Computed values

gaseous [Zr(OEt)4]2 was studied in PBE0-D3(BJ), where its shortest center-to-ligand Zr-O distance equals 1.925 Å, its longest Zr-O bond length, centre to ligand equals 2.215 Å, its intrinsic atomic orbital (IAO) charge of the central Zr atom equals 1.60 e, its Q_Bader of the central Zr equals 2.68 e and its r(M···M) between the two central atoms equals 3.547 Å.

Within ωB97X-D3(BJ), gaseous Zr(OMe)4(OH2)⁻ (doublet, in loosely held pieces, anion of: aquatetramethoxozirconium) (remark: the ion is at best metastable) is found to have a minimum internuclear distance r_min(Zr–O) of 2.021 Å.